Calculated properties

| crystal | space group | method | remark | energy of mixing from Cs2AsBr5 and Rb2AsBr5 in the I4mm structure [meV/atom] |
|---|---|---|---|---|
| RbCsAsBr5 | Imm2 | M06-SX | doubtful: it includes the strain energy of another functional's geometry | 3.389 |